First-principles data

Rh<sub>2</sub>Y<sub>3</sub>Si<sub>4</sub> (No. 12) | r2SCAN | plasma energy ħω_p 2.79 eV | square root of the mean-square Fermi velocity 3.44 ×10⁵ m/s | ρ<sub>0</sub> × λ 23.7 ×10⁻¹⁶ Ω m² | minimum plasma frequency 2.14 eV | largest principal plasma frequency 3.10 eV | electrical resistivity times electron mean free path (ρ·λ) for transport along the best axis 19.9 ×10⁻¹⁶ Ω m²
Bi<sub>2</sub>AuK<sub>2</sub>Cs<sub>3</sub> (No. 166) | r²SCAN+rVV10 | in-plane electron effective mass m*<sub>ab</sub> 0.23 m_e | electron mass parallel to the c-axis 0.15 m_e
Al<sub>7</sub>AgCa<sub>2</sub> (No. 115) | r2SCAN | plasma energy ħω_p 4.11 eV | square root of the mean-square Fermi velocity 7.78 ×10⁵ m/s | ρ<sub>0</sub> × λ 24.1 ×10⁻¹⁶ Ω m² | minimum plasma frequency 1.65 eV | largest principal plasma frequency 4.90 eV | electrical resistivity times electron mean free path (ρ·λ) for transport along the best axis 17.2 ×10⁻¹⁶ Ω m²
KBa2F6 (Immm) | r2SCAN | calculated width of the forbidden gap in the insulating spin sub-band 7.77 eV
NbSrP (No. 129) | r²SCAN+rVV10 | formation energy -0.9 eV atom⁻¹
TiMgN<sub>2</sub> (No. 166) | r2SCAN | valence-band separation E<sub>v1</sub> − E<sub>v2</sub> 0.00 eV
Ir<sub>2</sub>CoZr (No. 123) | r2SCAN | Co–Ir nearest-neighbor distance 2.74 Å | Zr–Ir nearest-neighbor distance 2.74 Å
Cs<sub>2</sub>AsOF<sub>5</sub> (No. 107) | r2SCAN | bulk modulus K 18 GPa
BiRaRb (No. 194) | r²SCAN+rVV10 | energy above hull (E<sub>hull</sub>) 0.0 meV per atom | cohesive energy 2.54 eV atom⁻¹ | density ρ 6.54 g/cm^3 | formation energy with SOC -0.844 eV atom⁻¹
BiSn<sub>2</sub>Au<sub>4</sub>Sb (No. 139) | r2SCAN | bulk resistivity times mean free path along the axis where the product is largest 9.83 ×10⁻¹⁶ Ω m²
PdLa<sub>3</sub>Si<sub>2</sub> (No. 62) | r2SCAN | modulus of rigidity 28.9 GPa | elastic modulus (E) 74.1 GPa | Poisson's ratio ν 0.28 | density ρ 5.94 g/cm^3 | bulk modulus B 54.8 GPa | universal anisotropy 0.58
Ga<sub>3</sub>Fe<sub>5</sub>Ge<sub>2</sub> (No. 63) | r2SCAN | formation energy -0.1 eV atom⁻¹